First-principles data

C14H22CuN4 (P-1), at 1 GPa by LDA (remark: doubtful) -> harmonic mean of the directional hole effective masses 5.989 m₀
SrCd2F6 (strontium cadmium fluoride) (C2/m) by r2SCAN (remark: doubtful) -> harmonic mean of the directional hole effective masses 5.097 m₀
Al4Ga2InSb10Sc3 (C2) by PBEsol -> harmonic mean of the directional hole effective masses 0.497 m₀
C6H5NO3 (P21/m), at 4 GPa by rVV10 -> harmonic mean of the directional hole effective masses 1.651 m₀
RbHg2ScTe4 (rubidium mercury scandium telluride) (I222), +0.75% shear strain between [010] and [100] by r2SCAN -> harmonic mean of the directional hole effective masses 1.615 m₀, energy difference ΔE with respect to the unstrained lattice 0.079 meV per atom, shear stress τ 0.082 GPa
CsScTe2 (cesium scandium telluride) (Ama2) by PBEsol (remark: doubtful) -> harmonic mean of the directional hole effective masses 1.423 m₀
NaBa4Ta3O12 (Im-3m), +4.5% shear strain between [110] and [001] by r2SCAN (remark: doubtful: the result may have an error that comes from the set-up or the analysis) -> harmonic mean of the directional hole effective masses 1.091 m₀
C2H6N4Se2 (P21/c), at 3 GPa by r2SCAN+D3(BJ)-ATM -> harmonic mean of the directional hole effective masses 1.312 m₀
RbGaP (rubidium gallium phosphide) (C2/m) by LDA -> harmonic mean of the directional hole effective masses 0.395 m₀
SSeZn2 (Cm), -0.5% uniaxial strain along [100] by LDA -> harmonic mean of the directional hole effective masses 0.336 m₀
InGaS3 (indium gallium sulfide) (Cmc21), +2.4% biaxial strain in the (010) plane by r2SCAN+D3(BJ) (remark: doubtful) -> harmonic mean of the directional hole effective masses 0.809 m₀
SrAuO2 (strontium gold oxide) (C2/m), -0.5% uniaxial strain along [010] by WC (remark: doubtful) -> harmonic mean of the directional hole effective masses 1.397 m₀
Cs2BaPb2Te4 (cesium barium lead telluride) (C2/m), +2.4% shear strain between [001] and [010] by r2SCAN -> harmonic mean of the directional hole effective masses 1.133 m₀, energy difference ΔE with respect to the unstrained lattice 0.527 meV per atom, shear stress τ 0.157 GPa
orthorhombic tridymite (silicon(IV) oxide) (C2221) by HSE06 (remark: doubtful) -> harmonic mean of the directional hole effective masses 2.307 m₀
Li4CuBr5 (R3m), +2% uniaxial strain along [11-20] by PBEsol -> harmonic mean of the directional hole effective masses 1.098 m₀, energy difference ΔE with respect to the unstrained lattice 0.599 meV per atom, uniaxial stress σ (positive in tension) 0.423 GPa
2H-strontium nickelate by AM05 -> harmonic mean of the directional hole effective masses 3.173 m₀
Ba4Bi2S (barium bismuth sulfide) (I4/mmm), at 3 GPa by r2SCAN -> harmonic mean of the directional hole effective masses 0.543 m₀
Cd3Pb2S3Se2 (R3m) by SOGGA -> harmonic mean of the directional hole effective masses 0.365 m₀
BeCuGaSe3 (Cc) by r2SCAN (remark: doubtful) -> harmonic mean of the directional hole effective masses 0.441 m₀
C6H22Br4N2Sn (P-1) by EV93 (remark: doubtful) -> harmonic mean of the directional hole effective masses 3.231 m₀
γ-selenious anhydride by r2SCAN+D3(BJ) -> harmonic mean of the directional hole effective masses 2.720 m₀
MgZnMo2O8 (magnesium zinc molybdenum oxide) (P2), +2.25% shear strain between [010] and [001] by mBJ (remark: doubtful: the differences between the cells may be largely numerical noise or rounding) -> harmonic mean of the directional hole effective masses 2.901 m₀
Br7GaSe (Pc), +1% uniaxial strain along [100] by rev-vdW-DF2 (remark: doubtful) -> harmonic mean of the directional hole effective masses 3.009 m₀
3R-silver indium oxide, +3.6% shear strain between [11-20] and [0001] by r2SCAN (remark: doubtful) -> harmonic mean of the directional hole effective masses 1.252 m₀